Simulation summary

Within rev-vdW-DF2//r2SCAN+rVV10, the reaction GeCl2(g) → GeCl2* (addition to dangling bonds; the Ge atom bridges the two sites) at the two atoms of one dimer (bare Ge and bare Ge) on otherwise Cl-covered Ge(001)-2×1 (2.56 nm² cell) (remark: not checked against measurements; one of the step's bonds has already formed) is found to have an adsorption energy before reaction (negative if bound) of -0.39 eV. Within PBEsol on HSE06 geometries, an O vacancy complexed with an Al atom occupying a Zr lattice site in monoclinic ZrO2 (P21/c, #14) (charge 0, spin 1/2, on the O site with 3 Zr at a mean 2.09 Å, about C1 symmetry, nucleus: Zr with 6 O at 2.04 to 2.29 Å, 3.45 Å from the atom with the most spin) (remark: hardly checked against measurements for such a metal; the orbital term is left out, and may be large; the isotropic part lacks core polarization) is found to have an axial ⁹¹Zr hyperfine coupling b (A∥ = a + 2b) of -11.1 MHz. Ir diffusion in bulk Rh was studied in DFT (PBEsol) (remark: the same calculation in r2SCAN missed its lab check), where its migration barrier of the pair of substitutional Ir and a vacancy on Rh sites equals 2.42 eV. The Te vacancy at the Cd core of the 30° Shockley partial in CdTe (F-43m, #216) (Burgers vector 1/6⟨112⟩, line along ⟨110⟩, glide plane (111), core structure: glide set, unreconstructed, one defect per 18.5 Å of line) was studied in HSE06 on r2SCAN geometries (remark: the same calculation in r2SCAN missed its lab check in Si), where its binding energy to the dislocation (positive if they attract, Fermi level 0.38 eV above the valence band) equals -0.38 eV and its binding energy to the dislocation (positive if they attract, Fermi level 1.46 eV above the valence band) equals 0.97 eV. Within HSE06 on r2SCAN geometries, an In atom (neighbours O at 2.03, 2.09 and 2.10 Å; H at 1.72 Å; nearest metal In at 3.16 Å; 1.72 Å from the defect) at an O vacancy holding two H (charge 0; as two H on metals; the missing O was bonded to 2 In and 1 Ga; nearest metals Ga at 1.8 Å, In at 2.1 Å, In at 2.5 Å, Ga at 3.0 Å and Zn at 3.0 Å) in amorphous multicomponent oxide with In, Ga and Zn cations in a mole ratio of 2:3:1 (remark: such values missed their lab check, which had only other elements; a learned potential made the glass) is found to have a quadrupole coupling C_Q of ¹¹⁵In of -323 MHz and a field-gradient asymmetry η of 0.54. Within RPBE-D3//r2SCAN+rVV10, C2H4 adsorbed on bare Cu2O(111) (coverage 0.81 per nm², intact) is found to have an adsorption energy (negative if bound) of -1.39 eV. Mo((CH3)3CN)(N(CH3)2)2 adsorbed on Mo/Si-terminated tetragonal MoSi2(110) was studied in rev-vdW-DF2, where its longest C-N bond length within the adsorbate equals 1.48 Å. Within optB88-vdW//rev-vdW-DF2, the reaction CH3CH2I* → CH2CH2I* + H* on Ir(111) precovered with 1.9 (MeCp) per nm² (1.61 nm² cell) (remark: not checked against measurements) is found to have a reaction energy (each species adsorbed separately) of 0.05 eV. Within HSE06 hybrid DFT, C on Hf's site near the interface of monoclinic HfO2(001) on amorphous SiO2 (0.4 Å from interface 2 on the m-HfO2 side, 7-fold O-coordinated site) (remark: one site in one model; shallow levels aren't counted; includes a wider rearrangement of the stack; its depth differs with its charge) is found to have a stable charge with the Fermi level at the VBM of monoclinic HfO2 of 2 e and a stable charge with the Fermi level at the CBM of monoclinic HfO2 of -2 e. Within HSE06 hybrid DFT, an As vacancy in the interfacial region between HfO2 and the Ga-terminated GaAs(001) substrate (interface 1 (HfO2 on the upper cation-terminated (001) face of GaAs), 4.7 Å into GaAs, bonded to 4 Ga) (remark: one site in one model; not converged with the cell's size; this method missed its lab check; includes rebonding) is found to have a mass-weighted displacement ΔQ between the charge states (+1/-1) of 10.8 amu^½ Å. Within RPBE, a single Fe adatom on Ta(100) (remark: the same calculation in r2SCAN+rVV10 missed its lab check on metal adatoms; functionals disagree on its spin) is found to have an adsorption energy from the free atom (negative if bound) of -4.465 eV. Within binary-encounter-Bethe (BEB) theory on G0W0 levels//ωB97X-D3(BJ), gaseous TiH(vinyl)3 (name: hydridotrivinyltitanium) (remark: not checked against measurements) is found to have a total electron-impact ionization cross section at 70 eV of 21.2 Å², a total electron-impact ionization cross section at 100 eV of 20.4 Å², a total electron-impact ionization cross section at 200 eV of 16.0 Å², a total electron-impact ionization cross section at 500 eV of 9.29 Å² and a total electron-impact ionization cross section at 1000 eV of 5.61 Å².